DFT results

At the GGA-PBEsol level, cadmium copper sulfide (Cd2Cu5S7) [R3m, rhombohedral] shows a calculated bandgap of 0.00 eV.